Calculated properties

reduced-density amorphous InGaZnO<sub>4</sub> (ρ = 4.75 g cm⁻³), O atom (of a hydroxyl; neighbours Ga at 1.89 Å (which has 4 O), In at 2.17 Å (5 O); H at 0.977 Å; 0.98 Å from the defect) at interstitial H (charge +1; as a hydroxyl; nearest metals Ga at 2.5 Å, Ga at 2.7 Å, In at 2.8 Å, Ga at 3.3 Å and Ga at 3.9 Å) by LAK on r2SCAN geometries (remark: such values missed their lab check; a learned potential made the glass; includes a lasting rearrangement of the glass; the sign means little, as η is near 1) → ¹⁷O quadrupole coupling constant (C_Q) -5.84 MHz, electric field gradient asymmetry parameter 0.86